Calculated properties

With r²SCAN+rVV10, we obtain for a freestanding Hf0.5Zr0.5O2 membrane with (001) faces and 8 cation layers, derived from the tetragonal P42/nmc polymorph (indexed with a = 3.6 Å, b = 3.6 Å, c = 5.2 Å, alternating Hf/Zr layers, coverage of 2 H2O per 26 Å² surface cell on each side) (remark: not checked against measurements; it may have no barrier to the lower form; sensitive to the arrangement of H; only metastable) a ⟨d_bond⟩ in cation layer 7 from the higher-E_vac face of 2.148 Å and a ⟨d_bond⟩ in cation layer 8 from the higher-E_vac face of 2.150 Å.